Ba<sub>2</sub>YMoO<sub>6</sub> [P2<sub>1</sub>/c]; r2SCAN+U; saturation magnetisation μ_0M_s 0.078 T
Sc5Te8 [C2/m]; r2SCAN+rVV10; shear modulus μ 19.5 GPa; Young's modulus 50.1 GPa; negative ratio of transverse to axial strain 0.29; mass per unit volume 5.28 g/cm3; bulk modulus of elasticity 39.0 GPa; Ranganathan–Ostoja-Starzewski anisotropy index 0.32
NbCo<sub>4</sub>Ir [F-43m]; DFT-r2SCAN; saturation magnetisation μ_0M_s 1.18 T; Fermi-level spin polarization -55 %
SnBiSb<sub>2</sub> [R-3m]; r2SCAN+rVV10; hyperbolic bandwidth 0.00 eV; average interband contribution to Im(ε) in the 800–2500 nm range 95